Simulation summary

Crystal, System, Theory, Remark, Result
"F-doped amorphous In-Ga-O (one F_O, In:Ga = 1:2)", avg. over sites, DD-PBE0 + transition-state theory with r2SCAN prefactors, a learned potential made the glass; not checked against measurements; a lower hop is often missed; one hop doesn't show how mobile it is, "log10 of the F hopping rate in s⁻¹ over the lowest barrier, charge state +1, at 100 °C -10.4; log10 of the F hopping rate in s⁻¹ over the lowest barrier, charge state +1, at 250 °C -3.6; log10 of the F hopping rate in s⁻¹ over the lowest barrier, charge state +1, at 400 °C 0.1"
H_O in low-density a-InGaZnO₄ (4.75 g/cm³), avg. over sites, DD-PBE0 + transition-state theory with r2SCAN prefactors, a learned potential made the glass; not checked against measurements, "base-10 logarithm of the transition-state-theory rate (per second) of the lowest-barrier H hop between metal neighbors, q = +1, 250 °C -1.6; base-10 logarithm of the transition-state-theory rate (per second) of the lowest-barrier H hop between metal neighbors, q = +1, 400 °C 1.9"